First-principles data

* LaCa4Mg (space group P4/mmm): HSE06 (remark: without LO-TO splitting) highest Γ-point phonon frequency 184 cm⁻¹
* CsRbGeBr4 (space group I4mm, no. 107), -2% biaxial strain in the (110) plane: PBEsol (remark: without LO-TO splitting) highest Γ-point phonon frequency 138 cm⁻¹